DFT results

Within r2SCAN + spin-orbit coupling, valence-band holes in monoclinic LiYO2 is found to have an absolute Seebeck coefficient S(T = 900 K) at doping level N = 1e+18 cm⁻³ of 836 μV/K, an absolute Seebeck coefficient S(T = 900 K) at doping level N = 1e+19 cm⁻³ of 638 μV/K, an absolute Seebeck coefficient S(T = 900 K) at doping level N = 1e+20 cm⁻³ of 439 μV/K and an absolute Seebeck coefficient S(T = 900 K) at doping level N = 1e+21 cm⁻³ of 240 μV/K.
Cu4Al (space group P213) (at 300 K) was studied in r2SCAN, where its frequency at which the normalised accumulated lattice thermal conductivity reaches 50% equals 48 cm-1 and its frequency at which the normalised accumulated lattice thermal conductivity reaches 90% equals 121 cm-1.
MgSn2O3 (space group Pnma) was studied in r2SCAN + spin-orbit coupling, where its carrier concentration n = p in the undoped material at 600 K equals 2.9e+14 cm^-3 and its carrier concentration n = p in the undoped material at 900 K equals 3.5e+16 cm^-3.
Within r2SCAN, NaNbO3 (space group R3c) (at 300 K) is found to have a cubic-to-harmonic force ratio in percent at classical thermal displacements of 16, a percentage contribution of four-phonon processes to the scattering of heat-carrying phonons of 12 and a percentage of κ_lat carried by phonon coherences of 16.